Simulation summary

N vacancy near the Si3N4-on-Si(001) interface after S addition to the defect, located in Si, interface 1 at a distance of 0.1 Å; hybrid DFT (HSE06) (remark: one site in one model; this method missed its lab check); Fermi contact coupling of 29Si at the atom carrying the most spin, charge state 0 -512.7 MHz
solid Sc(C5HMe4)2(allyl) (C5HMe4 has SMILES Cc1c(C)c(C)[cH-]c1C), molecular solid, P21/c, 4 f.u. per primitive cell; rev-vdW-DF2 (remark: this method missed its lab check on differences between like compounds; this functional's sublimation energies depend on the pseudopotentials); sublimation energy excluding zero-point and thermal contributions 128.8 kJ mol⁻¹; ΔH_sub(298 K) estimated as ΔE_static − 2RT 123.8 kJ mol⁻¹; E_coh (relative to isolated molecules at the in-crystal geometry) 137.5 kJ mol⁻¹; negative of the intramolecular strain energy in the crystal -8.7 kJ mol⁻¹
imidazole adsorbed on amorphous Al2O3 with 7.2 OH per nm², molecular adsorption, coverage 0.90 nm⁻²; r2SCAN+rVV10 (remark: not checked against measurements; one small patch, and a learned potential made the glass; the surface is metastable, as it has a lower form); energy of adsorption, negative when adsorption is favorable -1.55 eV
α-quartz germanium dioxide (space group P3121, no. 152), silicon on the germanium site, q = 0; DFT (r2SCAN) (remark: such values missed their lab check); initial-state E_B(defective) − E_B(pristine) for O 1s, averaged over 4 atoms 1.6 Å from the defect center -0.25 eV; initial-state E_B(defective) − E_B(pristine) for Ge 2p, averaged over 4 atoms 3.1 Å from the defect center 0.02 eV; initial-state E_B(defective) − E_B(pristine) for O 1s, averaged over 4 atoms 3.4 Å from the defect center -0.04 eV; initial-state E_B(defective) − E_B(pristine) for O 1s, averaged over 2 atoms 3.6 Å from the defect center -0.04 eV; initial-state O 1s core-level binding energy shift relative to the pristine crystal for an atom 4.0 Å from the defect center -0.01 eV